Simulation summary

With PET-OMat-S (machine-learned potential), we obtain for a neutral Hf-on-Ti antisite in HfTiMn4 (F-43m) (24-atom cell, from the pure elements) an energy of formation of 0.1 eV.
With rVV10, we obtain for the point defect H_i (q = 0) in C2V3 (R-3c, #167) (40-atom cell, V-rich) (remark: doubtful: it includes the strain energy of another functional's geometry) an energy of formation of 0.0 eV.
With PBEsol, we obtain for the point defect Ca_i (q = 0) in Ca2IrO4 (Cmmm, #65) (28-atom cell, from the pure elements) an energy of formation of -3.2 eV.
With r²SCAN, we obtain for the point defect V_Ba (q = 0) (site 1 of 2) in Ba3Fe2NbO9 (P-3m1, #164) (30-atom cell, from the pure elements) an energy of formation of 8.5 eV.
Calculations on the point defect Mg_Ca (q = 0) in Al4Ca2Ga3Mg (P-4m2, #115) (30-atom cell, from the pure elements) with r2SCAN+rVV10+SOC (remark: doubtful: it includes the strain energy of another functional's geometry) yield an energy of formation of 2.0 eV.
Calculations on a neutral Cl vacancy (site 1 of 2) in LiAgPb2Cl6 (R3) (40-atom cell, from the pure elements) with HSE06 (remark: doubtful: it includes the strain energy of another functional's geometry) yield an energy of formation of 3.1 eV.
Calculations on a neutral Te-on-S antisite (site 3 of 3) in Mo3ReS6Te2 (Pmm2) (24-atom cell, from the pure elements) with HSE06+D3(BJ) (remark: doubtful: it includes the strain energy of another functional's geometry) yield an energy of formation of 0.8 eV.
Calculations on the point defect V_Sr (q = 0) (site 2 of 2) in Fe2O9Sr3Ti (P-3m1, #164) (45-atom cell, from the pure elements) with HSE06 (remark: doubtful: it includes the strain energy of another functional's geometry) yield an energy of formation of 9.4 eV.
Calculations on the point defect V_Nb (q = 0) in BGeNb2 (P63/mmc, #194) (32-atom cell, from the pure elements) with WC (remark: doubtful: it includes the strain energy of another functional's geometry) yield an energy of formation of 4.9 eV.
Calculations on a neutral Pd interstitial in HfPd5Zn (P4/mmm) (28-atom cell, from the pure elements) with r2SCAN+SOC (remark: doubtful: it includes the strain energy of another functional's geometry) yield an energy of formation of 0.0 eV.
Calculations on the point defect V_Ga (q = 0) in BiGaO3 (P21/c, #14) (40-atom cell, from the pure elements) with MACE-MPA-0 (machine-learned potential) yield an energy of formation of 6.7 eV.
Calculations on a neutral F vacancy (site 3 of 6) in a sheet of ZnBi2F12 (30-atom cell, from the pure elements) with BEEF-vdW (remark: doubtful: it includes the strain energy of another functional's geometry) yield an energy of formation of 1.6 eV.
Calculations on the point defect V_Ag (q = 0) in AgBi2CuIn2 (F222, #22) (36-atom cell, from the pure elements) with HSE06 (remark: doubtful: it includes the strain energy of another functional's geometry) yield an energy of formation of 0.1 eV.
With r²SCAN, we obtain for the point defect Sc_Te (q = 0) in RhSc6Te2 (P31m, #157) (27-atom cell, from the pure elements) an energy of formation of 3.5 eV.
With PBEsol, we obtain for the point defect V_Sc (q = 0) (next to 1 Ga, 4 Ru, 6 Sc and 3 Sn) in GaRu2Sc4Sn (R-3m, #166) (32-atom cell, from the pure elements) an energy of formation of 1.6 eV.
Calculations on the point defect S_In (q = 0) in C2InSSc4 (P-6m2, #187) (32-atom cell, from the pure elements) with vdW-DF-C09 (remark: doubtful: it includes the strain energy of another functional's geometry) yield an energy of formation of -1.5 eV.